reaction RhO(MeCp)* → RhO* + (MeCp)* on Rh(100) by rev-vdW-DF2 (remark: this method puts whole depositions too far uphill; a bond is so stretched that an adsorbate may be little more than its pieces) -> reaction energy E_rxn, non-interacting separate adsorbates -0.25 eV
Ge(110) covered by 1 ML H (one per top Ge atom), etch step (*Ge)(*GeH)2GeCl + Cl(g) → (*GeH)2GeCl2 + *Ge• (Cl• breaking the Ge-Ge back bond), 1.36 nm² cell by r²SCAN+rVV10 (remark: not checked against measurements; without the halogen atom's spin-orbit coupling) -> energy change from the separated reactants to the product -1.66 eV
SiHF₃(a) → SiF₃(a) + H(a) on the Pt(111) facet by rev-vdW-DF2 (remark: not checked against measurements) -> reaction energy E_rxn, non-interacting separate adsorbates -1.49 eV
MgF2(110), ligand transfer F* + BCl3 → Cl* + BFCl2, which hands Cl to a top Mg atom (originally bonded to 5 F; already with 1 Cl in place of as many F), 1.58 nm² cell by ωB97M-V//r²SCAN+rVV10 (remark: not checked against measurements; the product has a lower form) -> reaction energy from the separated reactants to the separated products 0.39 eV, E_des of the gaseous product 0.78 eV
SiHCl₃* dissociation to SiHCl₂* and Cl* on CH₃CH(CH₃)O-precovered (4.4 nm⁻²), Si-terminated C54-TiSi₂(111), 1.36 nm² cell by RPBE//rev-vdW-DF2 (remark: not checked against measurements; the surface itself rearranges; the layer rearranges into a lower form than its reference; the layer rearranges into a higher form than its reference, and a lower one may exist; an adsorbed state may be short-lived; the layer has a lower arrangement that the search missed; the search may have missed a lower arrangement of the layer) -> reaction energy E_rxn, non-interacting separate adsorbates 2.13 eV
step in which adsorbed cyclo[C(CH₂CH₃)(SiI₂)CHCHCHCH] gives up I to the mixed Ni/Si-terminated NiSi(010) surface (axes b < a < c), leaving cyclo[C(CH₂CH₃)(SiI)CHCHCHCH]* by r²SCAN+rVV10//rev-vdW-DF2 (remark: not checked against measurements) -> reaction energy E_rxn, non-interacting separate adsorbates -0.41 eV
the reaction HCOOH* → COOH* + H* on Mo(110) precovered with 7.1 CO per nm², 1.12 nm² cell by RPBE//rev-vdW-DF2 (remark: not checked against measurements) -> reaction energy E_rxn, non-interacting separate adsorbates -0.71 eV
SiO₂ (amorphous, ordinary density, from bond switching), reaction Si-O + H2 → Si-H + H-O of one molecule with one Si-O bond, lowest found in a search over such bonds by PBE0-D3(BJ) on r²SCAN+rVV10 geometries (remark: the same calculation in r2SCAN+rVV10 missed its lab check on reaction energies; the glass is a bond-switching model) -> ΔE_r with respect to the isolated gas molecule and the empty glass host (exothermic if < 0) 0.12 eV
the reaction Ir(acac)(CO)2* + O* → Ir(CH3C(O)CHC(CH2)O)(CO)2* + OH* on Ir(100), acac: acetylacetonate by r²SCAN+rVV10//rev-vdW-DF2 (remark: this method puts whole depositions too far uphill) -> reaction energy E_rxn, non-interacting separate adsorbates -1.08 eV
Si(100) 2×1 with both atoms of every dimer bearing one F, etch step (*Si)2(*SiF)SiF + F(g) → (*Si)2SiF2 + *SiF• (F• breaking the Si-Si dimer bond), 1.18 nm² cell by HSE06-D3(BJ)//r²SCAN+rVV10 (remark: not checked against measurements) -> energy change from the separated reactants to the product -3.84 eV
reaction AlFI₃* → AlI₃* + F* on Al-terminated D023-ZrAl₃(110) by r²SCAN+rVV10//rev-vdW-DF2 (remark: this method puts whole depositions too far uphill) -> reaction energy E_rxn, non-interacting separate adsorbates -0.72 eV
1-dimethylamino-2-propoxide ligand loss from Al(C₂H₅)₂(dmap)* on Al-terminated NiAl(100), leaving Al(C₂H₅)₂* and dmap* on the surface, dmap: 1-dimethylamino-2-propoxide by optB88-vdW//rev-vdW-DF2 (remark: this method puts whole depositions too far uphill) -> reaction energy E_rxn, non-interacting separate adsorbates -0.17 eV
the reaction CH3* → CH2* + H* on Al/Cu-terminated θ-CuAl2(101) by optB88-vdW//rev-vdW-DF2 (remark: not checked against measurements) -> reaction energy E_rxn, non-interacting separate adsorbates 0.60 eV
reaction Al(iPr-amd)Cl* → AlCl* + iPr-amd* on Al/Cu-terminated η2-CuAl(001) (axes b < c < a), iPr-amd: N,N'-diisopropylacetamidinate by r²SCAN+rVV10//rev-vdW-DF2 (remark: this method puts whole depositions too far uphill) -> reaction energy E_rxn, non-interacting separate adsorbates 0.59 eV
the reaction CH2CCHCO* → CHCCHCO* + H* on Al/Ru-terminated RuAl(110) by RPBE//rev-vdW-DF2 (remark: not checked against measurements) -> reaction energy E_rxn, non-interacting separate adsorbates -0.58 eV
HCOOH(ad) → COOH(ad) + H(ad) on Cp/Ru(0001) (Cp precoverage 1.3 × 10¹⁴ cm⁻²), 1.59 nm² cell by rev-vdW-DF2 (remark: not checked against measurements) -> reaction energy E_rxn, non-interacting separate adsorbates -0.85 eV
the reaction MoBr4* + SiCl3* → MoBr3* + SiBrCl3* on Si-terminated hexagonal MoSi2(10-11) by optB88-vdW//rev-vdW-DF2 (remark: this method puts whole depositions too far uphill; the surface itself rearranges) -> reaction energy E_rxn, non-interacting separate adsorbates 0.28 eV
reaction HfCp2(NH)* → HfCp2* + NH* on Hf/N-terminated HfN(100) by r²SCAN+rVV10//rev-vdW-DF2 (remark: this method puts whole depositions too far uphill; an adsorbate's ring lies on the surface, and has nearly left its metal) -> reaction energy E_rxn, non-interacting separate adsorbates 1.57 eV
surface reaction CH₃CH₂CCHCHCHCH_ads → CH₃CH₂CCHCCHCH_ads + H_ads on CoSi₂(110), Co/Si termination by r²SCAN+rVV10//rev-vdW-DF2 (remark: not checked against measurements) -> reaction energy E_rxn, non-interacting separate adsorbates -0.87 eV
reaction Ni(tmeda)(C2H5)Cl* → Ni(tmeda)Cl* + C2H5* on Ni(111), tmeda: tetramethylethylenediamine by r²SCAN+rVV10//rev-vdW-DF2 (remark: this method puts whole depositions too far uphill) -> reaction energy E_rxn, non-interacting separate adsorbates -0.85 eV
hydroxylated m-HfO₂(-111) (2.3 terminal OH nm⁻², 2.3 bridging OH nm⁻²), reaction O-H* + O-InMe2* → (O)2InMe* + CH4 (later ligand exchange; following O-H* + InMe3 → O-InMe2* + CH4; the grafted In is bonded to one O and one OH of the surface), 1.31 nm² cell by HSE06-D3(BJ)//r²SCAN+rVV10 (remark: not checked against measurements) -> reaction energy ΔE with the products at infinite separation 0.69 eV, E_adsorbed products − E_reactants, before desorption 0.43 eV, gaseous product desorption energy 0.26 eV
hydroxylated monoclinic-phase ZrO₂(-111) at 4.5 bridging OH per nm², reaction O-H* + AlMe2(OiPr) → O-AlMe(OiPr)* + CH4 (first ligand exchange), 1.33 nm² cell by RPBE//r²SCAN+rVV10 (remark: not checked against measurements) -> reaction energy from separated reactants to separated products -2.61 eV, net energy change from isolated reactants to isolated products at the most favorable site examined -2.73 eV, reaction energy ΔE_r before product desorption, referenced to the separated reactants -2.51 eV, gaseous product desorption energy -0.09 eV